Calculated properties

compound  case  theory  remark  result
Ga–N bond cleavage by aqueous HCl in [Ga(OH)3–NH2]⁻ (a cluster model of GaN in alkaline solution)  1 M pre-complexed etchant, +3 explicit H2O, new metal-ligand bond forms first  ωB97M-V/C-PCM//B3LYP-D4  this method missed its lab check; the metal has fewer neighbors than in many solids, so may react far more easily than its film; the metal may hold too few waters; ωB97M-V's barriers on metals are below measured ones  ΔG‡ at 25 °C (maximum rise in G from the reactants or any prior minimum) 27.1 kJ/mol; lg(k/s⁻¹) per bond from Eyring theory at 25 °C and c(preassociated etchant) = 1 mol/L 8.0
α-cristobalite SiO2(101) with 4.9 Q³ silanols/nm²  O atom (in C12H15HfO; bonded to H and Hf; accepting 2 H bonds from O) of the adsorbed product of the step O-Hf(MeCp)2(OMe)* + H2O + H2O → O-Hf(MeCp)2(OH)* + MeOH + H2O (earlier: Hf(MeCp)2Me(OMe) binds at O-H and loses Me as CH4), at a coverage of 0.61/nm²  HSE06 ΔSCF on r²SCAN+rVV10 geometries  not checked against measurements; the product may have lower forms  O 1s binding energy shift relative to O bonded to 2 H in gas-phase H2O -2.48 eV